Formula	Symmetry	Method	Result
Ni2YLa2	P4/mbm	r²SCAN	field gradient Vzz (Ni) 2.72 ×10²¹ V/m²; field gradient's asymmetry (Ni) 0.33; quadrupole coupling size (Ni) 10.6 MHz; highest NQR line (Ni) 5.42 MHz
Eu3MoO6	R-3	r²SCAN	nearest neighbours (Mo–O) 2.00 Å; nearest neighbours (Eu–O) 2.35 Å